DFT results

MgNiO2 (space group P4/mmm) by HSE06 → net moment 0.0 μB per atom
orthorhombic KTaB2O6 (space group Pmn2_1) by r²SCAN → volume 13 Å³ per atom